Computed values

Sc2InN3 (Immm); rVV10 (remark: doubtful: it includes the strain energy of another functional's geometry); ΔEf -1.2 eV/atom
La4CuGaO8 (C2/m); PBEsol; ΔEf -2.8 eV/atom